Computed values

Calculations on Sn substituting for Sb in GeSb2Te4 (space group R-3m) (1 in 8) with AM05 yield an average DOS within approximately ±0.4 eV of the Fermi level of 0.412 states/eV per atom. With DFT (PBE), we obtain for a (100)-oriented surface of tetragonal SrTiO3 (5.4 Å thick layer) (remark: doubtful: it includes the strain energy of another functional's geometry) a γ_surf of 0.91 J m⁻². With WC, we obtain for zinc-blende BeS (space group F-43m) a computed energy band gap of 3.91 eV. In experiments on it, the band gap is 5.5 eV. Calculations on a freestanding sheet of trigonal Pt4SeS7 (space group P3m1) (thickness of 2 layers) with PBE+D3(BJ) yield a cleavage energy of 0.61 J m⁻². Calculations on a (110)-oriented surface of tetragonal GaAlN2 (space group P4/mmm) (8.3 Å thick layer) with PBE+D3(BJ) yield a conduction band minimum below the vacuum level of 3.30 eV. Calculations on a (110)-oriented surface of tetragonal CoNiSi4 (space group I4_1/amd) (3.8 Å thick layer) with SevenNet-l3i5 (machine-learned potential) yield a γ_surf of 1.47 J m⁻². Calculations on a (11-20)-oriented surface of rhombohedral ZrTiN2 (space group R-3m) (7.7 Å thick layer) with CHGNet 0.3.0 (machine-learned potential) yield a γ_surf of 1.25 J m⁻². Calculations on Ge2Sb4S3Te5 (space group Pm) with rev-vdW-DF2 yield a heat of formation of -0.16 eV/atom. With rev-vdW-DF2, we obtain for a neutral Mo vacancy (site 2 of 2) in orthorhombic Mo2VReS8 (space group Pmm2) (24-atom simulation cell) (remark: doubtful) an average DOS within approximately ±0.4 eV of the Fermi level of 0.440 states/eV per atom. With PBEsol+D3, we obtain for a (11-20)-oriented surface of rhombohedral GaAl4P5 (space group R3m) (7.7 Å thick layer) (remark: doubtful: it includes the strain energy of another functional's geometry) a γ_surf of 1.17 J m⁻². With PBE+D3(BJ), we obtain for monoclinic VSnS4 (space group P2/m) (remark: not the ground state) an average DOS within approximately ±0.4 eV of the Fermi level of 0.508 states/eV per atom and a largest on-site spin moment of 0.811 μ_B. Calculations on trigonal ScCu2InO4 (space group P-3m1) with MACE-MPA-0 (machine-learned potential) yield an elastic stiffness constant C44 of 15.24 GPa, a Hill-averaged Poisson ratio of 0.366, a longitudinal sound speed in the polycrystalline material of 5.684 km s⁻¹, a polycrystalline transverse sound velocity of 2.611 km s⁻¹ and a Debye temperature (elastic) of 365.8 K. Calculations on a (0001)-oriented surface of hexagonal Hf3Sb (space group P6_3/mmc) (10.3 Å thick layer) with DFT-LDA yield an average DOS within approximately ±0.2 eV of the Fermi level of 0.759 states/eV per atom. Calculations on Cl at the O position (6-fold site) in tetragonal Sr2HfRuO6 (space group I4/m) (16.7% Cl doping) with DFT (r2SCAN) yield a total magnetization of the cell of 1.004 μ_B and a largest on-site spin moment of 0.785 μ_B. With PBE+D3(BJ), we obtain for a neutral Mo vacancy (next to 6 S) in hexagonal MoSSe (space group P-6m2) (24-atom simulation cell) a mean outward displacement of first-shell atoms from the defect site of 0.015 Å and a maximum host-atom displacement of 0.045 Å. With DFT (r2SCAN), we obtain for monoclinic In2GaAlP4 (space group Cm) a minimum interatomic distance of 2.357 Å.